Computed values

Crystal, System, Functional, Remark, Result
CH3N(CH2)CH2 adsorbate on Pt(111), -, optB88-vdW//rev-vdW-DF2, the same calculation in rev-vdW-DF2 missed its lab check, "formation energy (against CH4(g), NH3(g) and H2(g)) 1.83 eV"
CH2C(C)CHO adsorbate on Ru(10-15), -, rev-vdW-DF2, this method missed its lab check, "formation energy (against CH4(g), H2O(g) and H2(g)) 3.15 eV"
interstitial H2O (molecular or as 2 OH) in a-In-Ga-Zn-O with In:Ga:Zn = 1:3:2, "at a site beside a void where it rests at charge 0 as two hydroxyls, with O bonded to Ga at 1.91 Å, Zn at 2.05 Å, and O bonded to Zn at 2.03 Å, Zn at 2.06 Å, In at 2.17 Å, Fermi level at the conduction band minimum, against water vapour", r2SCAN meta-GGA, "a learned potential made the glass; not checked against measurements, and a related check on crystals missed; without dispersion; one site in one model; includes a lasting rearrangement of the glass", formation energy (charge 0) -1.50 eV
NH2 on Mo(110) with 2.7 preadsorbed CH2CHCH2 per nm², lateral cell area: 1.12 nm², rev-vdW-DF2, this method missed its lab check on clean surfaces, formation energy (against NH3(g) and H2(g)) -1.11 eV; change in adsorption energy from the clean surface (positive if weaker) 0.13 eV
HCO adspecies on the Si termination of NiSi2(111), -, r²SCAN+rVV10//rev-vdW-DF2, the same calculation in rev-vdW-DF2 missed its lab check, "formation energy (against CH4(g), H2O(g) and H2(g)) 1.90 eV"
one added water molecule (whole or as two hydroxyls) in amorphous In-Zn oxide (In:Zn = 1:3), "mean over sites beside voids, Fermi level at the conduction band minimum, against water vapour", HISS, "a learned potential made the glass; not checked against measurements, and a related check on crystals missed; without dispersion", "formation energy (charge 0, as two hydroxyls) -1.01 eV"
Si-terminated MoSi2(10-11) slab (hexagonal bulk structure) with SiBrN(CH3)2 adsorbed, -, optB88-vdW//rev-vdW-DF2, the same calculation in rev-vdW-DF2 missed its lab check, "formation energy (against CH4(g), NH3(g), SiH4(g), HBr(g) and H2(g)) -0.88 eV"
Hf(HN(CH3)2)(NH)* on Hf/N-terminated HfN(100), -, rev-vdW-DF2, this method missed its lab check; the program warned about an electronic state, "formation energy (against Hf(s), CH4(g), NH3(g) and H2(g)) 0.61 eV"
single F-for-O substitution in an amorphous oxide with cation composition In:Ga:Zn = 1:1:2, "O position with first-shell Zn at 1.97, 2.07 Å and In at 2.13, 2.29 Å in the undefected host, EF at the CB minimum, (1/2)F2 and (1/2)O2 as energy references", HSE06 hybrid DFT, "a learned potential made the glass; not checked against measurements; one site in one model; the ion has left its site, so it's more like an interstitial near a neutral vacancy; includes a lasting rearrangement of the glass", formation energy (charge -1) 0.71 eV
BHOC(CH3)(CHC(CH3)(O)) adsorbed on the Ir(211) surface, -, optB88-vdW//rev-vdW-DF2, the same calculation in rev-vdW-DF2 missed its lab check, "formation energy (against BH3(g), H2O(g), CH4(g) and H2(g)) 1.00 eV"
amorphous indium gallium oxide (In:Ga = 3:1 in atomic ratio) with interstitial oxygen, "site geometry at q = 0: peroxide, O(1)–Ga 2.04 Å, O(1)–In 2.14 Å, O(2)–In 2.16, 2.32, 2.40 Å, EF = EC, ½O2 reference", HISS, "a learned potential made the glass; not checked against measurements, and a related check on crystals missed; a single hole may be bound too weakly; one site in one model", formation energy (charge -1) 0.51 eV
Cp adsorbed on Si-terminated C54-TiSi2(111) precovered with 8.8 Si per nm², lateral cell area: 1.36 nm², optB88-vdW//rev-vdW-DF2, the same calculation in rev-vdW-DF2 missed its lab check on clean surfaces, formation energy (against CH4(g) and H2(g)) 5.45 eV; change in adsorption energy from the clean surface (positive if weaker) 0.31 eV